First-principles data

compound	space group	system	theory	remark	¹⁷O A-tensor eigenvalue of smallest magnitude [MHz]	principal component of A(¹⁷O) with the second-largest magnitude [MHz]	¹⁷O principal hyperfine coupling constant (largest in magnitude) [MHz]	core correction A1c to the ¹⁷O Fermi-contact hyperfine coupling [MHz]
monoclinic hafnia	P2₁/c, no. 14	C atom occupying an O lattice site neighboring a Sc atom occupying a Hf lattice site, charge 0, spin 1/2, on the O site with 3 Hf at a mean 2.08 Å, about C1 symmetry, nucleus: O with 4 Hf at 2.16 to 2.24 Å, 2.64 Å from the atom with the most spin	HSE06	-	-9.27	-9.44	-23.7	3.56
HfZrO4	Pc	Sr on Hf's site, polar orthorhombic phase, Hf and Zr in alternate (001) planes, charge -1, spin 1/2, about C1 symmetry, nucleus: O with 1 Hf at 2.08 Å, 1 O at 2.08 Å, 1 Zr at 2.10 Å and 1 Sr at 2.34 Å, with the most spin	HSE06	this charge is never the stable one	41.4	42.5	-248	83.0
anatase titanium dioxide	I4₁/amd, no. 141	vanadium atom occupying a Ti lattice site, charge 0, spin 1/2, about Cs symmetry, nucleus: O with 2 Ti at 1.88 to 1.90 Å and 1 V at 2.08 Å, 2.08 Å from the atom with the most spin	HSE06	-	2.91	4.10	-5.96	1.30
periclase (magnesium oxide)	-	Zr atom occupying a Mg lattice site, charge 0, spin 1, about D4h symmetry, nucleus: O with 6 Mg at 2.08 to 2.12 Å, 4.73 Å from the atom with the most spin, mean of 8 alike	HSE06	-	-0.36	-0.37	-0.75	0.02
β-Ga2O3	C2/m	Pt on Ga's site, charge 0, spin 1/2, on the Ga site with 6 O at a mean 2.00 Å, about C1 symmetry, nucleus: O with 2 Ga at 1.81 to 1.89 Å and 1 Pt at 2.23 Å, 2.23 Å from the atom with the most spin	HSE06	-	-87.4	-87.4	-167	21.5
α-Al2O3	R-3c	C on O's site next to Ca on Al's site, charge 0, spin 1/2, about C1 symmetry, nucleus: O with 3 Al at 1.82 to 2.07 Å, 2.38 Å from the atom with the most spin	HSE06	this charge is never the stable one	-58.6	-59.1	-116	15.1
tetragonal SrTiO3	I4/mcm	Ir on Ti's site, charge +1, spin 1, about C1 symmetry, nucleus: O with 1 Ir at 1.88 Å, 1 Ti at 2.13 Å and 2 Sr at 2.68 to 2.69 Å, 1.88 Å from the atom with the most spin	HSE06	some of the distortion may be the host's own	12.4	-21.4	-22.2	18.3
baddeleyite (zirconium dioxide)	-	C atom occupying an O lattice site neighboring a Ti atom occupying a Zr lattice site, charge -1, spin 1/2, on the O site with 4 Zr at a mean 2.21 Å, about C1 symmetry, nucleus: O with 1 Ti at 2.02 Å and 2 Zr at 2.06 to 2.13 Å, 2.74 Å from the atom with the most spin	HSE06	this charge is never the stable one	-4.41	-4.87	-11.6	1.62